First-principles data

Formula  Space group  System  Method  Result
θ-Al2O3  C2/m  (100) surface, 17.4 Å film  PBE  ⟨dNN⟩ 1.798 Å; vertical distance between the film's topmost and bottommost nuclei 15.48 Å; closest atom–atom distance 1.758 Å
indium nitride (InN)  F-43m  lead-for-indium substitution (PbIn), 1 out of 16  PBE  lattice constant a 5.055 Å; average distance from the dopant site to its 4 nearest neighbors 2.240 Å; volumetric strain based on volume per atom 1.311 %